Computed values

Task: estimate the r²SCAN result for MgIrO4 (space group P21/c).
Answer: calculated band gap 0.00 eV

Task: estimate the HSE06 result for MnFe₃ (space group No. 194).
Answer: calculated band gap 0.00 eV

Q: What does HSE06 give for Mg₃LaY₂Ag₃ (space group No. 38)?
A: The calculated band gap is 0.00 eV.

Q: What does PBEsol+DMFT give for BaRuTeO₆ (space group No. 149)?
A: The calculated band gap is 0.48 eV.

Q: What does HSE06 give for the (001) surface of V₂Pd₅ (space group No. 15) (thickness t = 10.4 Å)?
A: The calculated band gap is 0.00 eV.

Q: What does HSE03 give for the (100) surface of BaSe2S (space group P-421m) (10.6 Å film)?
A: The calculated band gap is 1.77 eV.

Q: What does HSE06 give for Co₂NiB (space group No. 82)?
A: The calculated band gap is 0.00 eV.

Task: estimate the r²SCAN result for a (101̄1)-cut slab of ZrGe₂O₆ (ca. 12 Å thick, in the ordered crystal's own setting).
Answer: calculated band gap 3.75 eV